- Sn6B3O9Br2Cl (space group #146): GGA-PBEsol average volume per atom 19 A^3/atom
- BaMn2As2O (space group #123), neutral vacancy on the As sublattice, supercell of 24 atoms: HSE06 hybrid DFT D(E) averaged from about 0.4 eV below to about 0.4 eV above EF 0.261 states/eV per atom, total spin magnetic moment of the cell 0.001 μ_B, maximum atom-resolved spin moment 3.957 μ_B
- Nb8V2Mo (space group C2/m): GGA-PBEsol average volume per atom 16 A^3/atom
- Hg2SiS4 (space group #82), neutral vacancy on the Si sublattice, 35-atom supercell, referenced to the pure elements: HSE06 hybrid DFT (remark: doubtful: it includes the strain energy of another functional's geometry) defect formation enthalpy ΔHf 4.5 eV
- ordered Hf0.75Zr0.25Sb0.5As0.5 (space group #156), neutral vacancy on the Sb sublattice (next to 6 Hf), supercell of 32 atoms: r2SCAN meta-GGA average nearest-neighbor outward relaxation at the defect site 0.038 angstrom, maximum atomic displacement in the host lattice 0.053 angstrom
- LaFe2Si, (11-20) thin film, ≈8-Å-thick layer with the outermost Fe substituted by Mn, indices in the ordered crystal's lattice basis: HSE12s theoretical band gap Eg 0.0 eV
- Ba2AuP (space group #166), (11-20) surface, 9.3-Å-thick slab: MACE-MPA-0 (machine-learned potential) specific surface energy 0.5 J/m²
- Pt5Pd4 (space group #71), (001) surface, 17.5-Å-thick slab: r2SCAN meta-GGA E_vac − EF 5.5 eV
- BaV2O6 (space group C2/m), neutral V vacancy, 27-atom cell, from the pure elements: HSE06 hybrid DFT (remark: doubtful: it includes the strain energy of another functional's geometry) defect formation enthalpy ΔHf 12.0 eV
- MnReIr8 (space group #83): DFT-LDA (remark: doubtful: it includes the strain energy of another functional's geometry) E_f 0.0 eV per atom
- HfTa2Nb3N6 (space group #187), O incorporated on the N sublattice (next to 6 Nb), 1 out of 24: r2SCAN meta-GGA substitutional energy -0.9 eV
- ordered Cd0.2Zn0.8S0.2Se0.8 (space group #119), (100) surface, 4.0-Å-thick slab: r2SCAN+SOC (remark: doubtful: it includes the strain energy of another functional's geometry) specific surface energy 0.3 J/m²
- ordered Rb0.5K2.5As (space group #156): HSE06 hybrid DFT theoretical widest DOS gap near the Fermi level EF 0.625 eV, theoretical energy gap between occupied and unoccupied states 0.625 eV
- ZrNb2N (space group #129), (100) surface, 6.6-Å-thick slab: GGA-PBEsol E_vac − EF 3.5 eV
- ordered ScTa0.5Nb0.5O4 (space group #5): HSE06 hybrid DFT theoretical widest DOS gap near the Fermi level EF 5.025 eV, theoretical energy gap between occupied and unoccupied states 5.025 eV
- Sr2Au3Ga6 (space group #189): MACE-MPA-0 (machine-learned potential) B0 55 GPa
- PdCu2Al (space group #216), (110) surface, 8.3-Å-thick slab: GGA-PBEsol theoretical band gap Eg 0.0 eV
- Zr5Sn3N (space group #193), neutral Zr self-interstitial, supercell of 36 atoms: r2SCAN+SOC D(E) averaged from about 0.4 eV below to about 0.4 eV above EF 0.492 states/eV per atom
- TaW3MoN5 (space group P3m1), neutral Mo-on-W antisite (site 1 of 3), 40-atom cell, from the pure elements: GGA-PBEsol defect formation enthalpy ΔHf -0.5 eV
- Zr5In3 (space group #193), neutral vacancy on the In sublattice, In-rich environment, 32 atoms per supercell: SevenNet-0 (machine-learned potential) defect formation enthalpy ΔHf 2.1 eV
- NbCuAl (space group #107), (100) surface, 8.6-Å-thick slab: r2SCAN meta-GGA E_vac − EF 3.9 eV
- Hf2ZrRhAu2Al3 (space group #38): vdW-DF3-opt1 D(E) averaged from about 0.2 eV below to about 0.2 eV above EF 0.525 states/eV per atom
- BaCoTe2O8 (space group #12), (100) surface, 8.5-Å-thick slab: r2SCAN meta-GGA specific surface energy 0.4 J/m²
- ordered GaP0.25Sb0.75 (space group #160), In incorporated on the Ga sublattice (site 1 of 4), 1 out of 16: GGA-PBEsol D(E) averaged from about 0.4 eV below to about 0.4 eV above EF 0.067 states/eV per atom
- Nb2WReSe8 (space group Pmm2), neutral Re-on-Nb antisite (site 2 of 2), 24-atom cell: PBEsol+DMFT maximum long-time d-shell magnetic moment in the paramagnetic phase 0.187 μ_B, max. d-shell μ_inst 1.701 μ_B
- TiBi2 (space group #70), (100) surface, 7.2-Å-thick slab: HSE06 hybrid DFT D(E) averaged from about 0.2 eV below to about 0.2 eV above EF 0.460 states/eV per atom
- Ag4CuIn (space group P4/mmm), (110) surface, 8.4 Å film: r2SCAN meta-GGA average nearest-neighbor distance 2.746 angstrom, height difference between the highest and lowest nuclei in the film 7.451 angstrom, minimum interatomic distance 2.570 angstrom
- Ca2MgIn6 (space group #164), (11-20) surface, 9.6-Å-thick slab: HSE06 hybrid DFT E_vac − EF 3.9 eV
- BaPdCuSi (space group #160), (11-20) surface, 8.4-Å-thick slab: MS1 (remark: doubtful: it includes the strain energy of another functional's geometry) specific surface energy 0.8 J/m²
- monoclinic ZnAs2, (001) surface, 7.8-Å-thick slab: PET-MAD-S 1.6+D3(BJ) (machine-learned potential) specific surface energy 0.8 J/m²
- Ta4Co7Ag (space group R-3m), neutral Ta vacancy (next to 3 Ag, 9 Co and 4 Ta), 36-atom cell: r2SCAN meta-GGA average nearest-neighbor outward relaxation at the defect site -0.012 angstrom, maximum atomic displacement in the host lattice 0.236 angstrom
- Hf3CuGa3 (space group C2/m): r2SCAN meta-GGA D(E) averaged from about 0.4 eV below to about 0.4 eV above EF 0.525 states/eV per atom